C15b ZrNi5, vanadium at the Zr position, 1-in-4 replacement by PET-OMat-S (machine-learned potential) → substitution energy 1.9 eV
ordered Sn0.5Ge0.5S [Pmc2_1, orthorhombic], sheet, 5 layers thick by DFT-LDA → cleavage energy 0.7 J/m²
(110)-oriented XA-type Cr2CoAl surface, film 4.0 angstroms in thickness by DFT (PBE) (remark: doubtful) → density of states within about 0.2 eV of the Fermi level 1.004 states/eV per atom
(101)-oriented Ba3Sc2O6 surface [I4/mmm, tetragonal], film 12.1 angstroms in thickness by r2SCAN+rVV10 → surface energy 1.0 J/m²
TiSnSSe3 [P3m1, trigonal], neutral Se-on-S antisite, calculated in a cell of 24 atoms by PBE+D3(BJ) → mean outward shift of the defect site's first shell of neighbours 0.037 Å, largest shift of a host atom 0.058 Å
(100)-oriented FeCoNi surface [I4mm, tetragonal], film 3.7 angstroms in thickness by DFT (PBEsol) → surface energy 2.7 J/m²
(010)-oriented MoMn surface [Cmmm, orthorhombic], film 6.4 angstroms in thickness by DFT (PBE) (remark: doubtful) → work function 4.2 eV
TaVRu2 [P4/mmm], (110) surface, 4.1 Å film by rSCAN → density of states within about 0.2 eV of the Fermi level 1.211 states/eV per atom
ordered Sn1.5GeSi0.5N4 [Pm, monoclinic], Bi at the Sn position (site 3 of 3), 1-in-9 replacement by DFT (PBE) → substitution energy 2.5 eV
(110)-oriented chalcopyrite cadmium tin arsenide surface [I-42d, tetragonal], film 4.3 angstroms in thickness by DFT (PBE) → ionization energy 5.3 eV
Tl [P63/mmc], (0001) surface, 5.6 Å film by PBEsol+SOC → calculated band gap 0.0 eV; vs experimental value: bulk Tl (P63/mmc): band gap 0 eV (a metal, no gap)
(111)-oriented bcc indium surface, film 7.7 angstroms in thickness by DFT (r2SCAN) → work function 4.0 eV; vs experimental value: In (I4/mmm): work function 4.09 eV (polycrystal, photoelectric effect)